DFT results

* OSG (SiCOH) with one methyl group per three Si atoms (modeled as Si30C10O55H30), reaction Si-O + HBr → Si-Br + H-O of one molecule with one Si-O bond, initial state with the molecule next to one 1.62 Å bond chosen for a low-lying TS, where the attacked Si has 4 O neighbors and the leaving O has 2 Si, at 122° to that bond: r2SCAN+rVV10 (remark: the glass is a bond-switching model) Si–O distance for the scissile bond (attacked to departing atom) 1.63 Å, internuclear distance r between the attacked silicon and the bromine of the attacking molecule 4.54 Å, distance of the transferred hydrogen atom from the molecule's bromine atom 1.44 Å, separation between the departing oxygen and the hydrogen being transferred 2.01 Å
* BSG (Si30B8O72, B:Si = 4:15), reaction Si-O + H2 → Si-H + H-O of one molecule with one Si-O bond, in the product state after cleavage of one typical Si–O bond (length 1.63 Å, Si–O–Si angle 126°, Si center bound to 4 O, departing O to 2 Si): r2SCAN+rVV10 (remark: the glass is a bond-switching model) Si–O distance for the scissile bond (attacked to departing atom) 3.27 Å, d(Si–H) between the attacked atom and the attacking atom from the molecule 1.44 Å, attacking hydrogen–transferred hydrogen separation 2.96 Å, separation between the departing oxygen and the hydrogen being transferred 0.97 Å
* TiSi2O6 in the amorphous state, reaction Si-O + H2O → Si-OH + H-O of one molecule with one Si-O bond, pre-reactive complex at a 1.61 Å bond chosen as representative, in a 139° Si–O–Ti bridge, with 4 O on the attacked Si and 1 Si + 1 Ti on the leaving O: r2SCAN+rVV10 (remark: a learned potential made the glass; other bonds change too) Si–O distance for the scissile bond (attacked to departing atom) 1.61 Å, internuclear distance r between the attacked silicon and the oxygen of the attacking molecule 3.59 Å, distance of the transferred hydrogen atom from the molecule's oxygen atom 0.97 Å, separation between the departing oxygen and the hydrogen being transferred 3.70 Å